First-principles data

According to PBEsol, the (010) surface of SrSnS3 (Pnma) (3.9 Å film) has an IP of 6.53 eV. At the PBE level, NbVO5(010) surface (Cm) (7.4-Å-thick slab) shows an IP of 6.73 eV. At the HSE06@PBE level, BaSnS2(010) surface (P2_1/c) (12.5-Å-thick slab) shows an IP of 4.31 eV. At the PBE level, ordered Si0.5Ge0.5(100) surface (I-4m2) (hydrogen-terminated film, 7.9 Å thick) shows an IP of 4.57 eV.